DFT results

TiIrGe [P-6m2], (11-20) surface, 6.4 Å film / HSE06 hybrid DFT / work function Φ 4.43 eV
YNiCu [No. 51], (100) slab, 10.0 Å thick film / WC / work function Φ 3.29 eV
Ta2MoS5Se, neutral vacant selenium site in a sheet, 36-site supercell / GGA-PBEsol (remark: doubtful) / work function Φ 5.60 eV
Ag3TeS3 [No. 11], (001) slab, 8.1 Å thick film / rev-vdW-DF2 / work function Φ 5.12 eV